DFT (r2SCAN) gives GaMoO$_2$ in P2/c, no. 13 a volume per atom of 11.5 Å³ per atom.

HSE06+D3 gives Pb$_{18}$TiSnO$_{22}$ in I4, no. 79 a volume per atom of 17.7 Å³ per atom.

DFT (r2SCAN) predicts that Hf$_{15}$AgGe$_{16}$ in Cm, no. 8 has a volume per atom of 18.2 Å³ per atom.

DFT (r2SCAN) gives BaCu$_3$Si$_2$ in C2/m, no. 12 a volume per atom of 17.8 Å³ per atom.